CCSD(T)//ωB97X-D3(BJ) gives the gas-phase dissociative electron attachment e⁻ + PH2(OSiMe3) → PH(OSiMe3) + H⁻ (remark: not checked against measurements) a thermochemical threshold Eth(0 K) of 2.53 eV.

ωB97M-V//ωB97X-D3(BJ) gives the gas-phase dissociative ionization e⁻ + CMe4 → tBu⁺ + CH3 + 2 e⁻ (parent molecule: neopentane) a thermochemical threshold Eth(0 K) of 10.28 eV.

r2SCAN-D4//ωB97X-D3(BJ) gives the gas-phase dissociative ionization e⁻ + CH2(SiMe3)2 → CH2SiMe3⁺ (rearranged) + SiMe3 + 2 e⁻ (parent molecule: bis(trimethylsilyl)methane) (remark: not checked against measurements) a thermochemical threshold Eth(0 K) of 10.17 eV.

PBE0-D3(BJ)//ωB97X-D3(BJ) predicts that the reaction NbCl5(NH3)(g) + e⁻ → NbCl4(NH3)⁺(g) + Cl⁻(g) + e⁻ (remark: not checked against measurements) has a thermochemical threshold Eth(0 K) of 6.76 eV.

CCSD(T)//ωB97X-D3(BJ) gives the AuCl⁺ + Cl + 2e⁻ channel in electron ionization of gaseous AuCl2 (remark: not checked against measurements) a thermochemical threshold Eth(0 K) of 12.74 eV.

CCSD(T)//ωB97X-D3(BJ) gives the gas-phase reaction e + AlH2(AsH3) → AsH3⁺ + AlH2 + 2e (remark: not checked against measurements) a thermochemical threshold Eth(0 K) of 10.12 eV.

PBE0-D3(BJ)//ωB97X-D3(BJ) gives the gas-phase ion-pair formation e⁻ + SiEt3Cl → SiEt2Cl⁻ + C2H5⁺ + e⁻ (remark: not checked against measurements) a thermochemical threshold Eth(0 K) of 10.32 eV.

ωB97M-V//ωB97X-D3(BJ) gives the gas-phase dissociative electron attachment e⁻ + VO(OH)2 → VO(OH)⁻ + OH (remark: not checked against measurements) a thermochemical threshold Eth(0 K) of 3.36 eV.

PBE0-D3(BJ)//ωB97X-D3(BJ) predicts that the reaction MoHF3(g) + e⁻ → MoHF2⁺(g) + F⁻(g) + e⁻ (remark: not checked against measurements) has a thermochemical threshold Eth(0 K) of 10.92 eV.

PBE0-D3(BJ)//ωB97X-D3(BJ) gives the gas-phase dissociative electron attachment e⁻ + AgCl(CNMe) → Ag(CNMe)⁻ (as loosely held pieces) + Cl (CNMe: methyl isocyanide) (remark: not checked against measurements) a thermochemical threshold Eth(0 K) of 3.24 eV.

ωB97M-V//ωB97X-D3(BJ) predicts that the gas-phase ion-pair formation e⁻ + ZrMeCl2 → ZrCl2⁺ + CH3⁻ + e⁻ (remark: not checked against measurements) has a thermochemical threshold Eth(0 K) of 10.32 eV.

PBE0-D3(BJ)//ωB97X-D3(BJ) gives the gas-phase dissociative ionization e⁻ + HfCl(NH3) → HfCl + NH3⁺ + 2 e⁻ (remark: not checked against measurements) a thermochemical threshold Eth(0 K) of 11.16 eV.